N on O's site in amorphous InGaZnO4
functional: hybrid DFT (HSE06)
remark: a learned potential made the glass; not checked against measurements, and a related check on crystals missed; a single hole may be bound too weakly
standard deviation over sites of the effective correlation energy U: 0.52 eV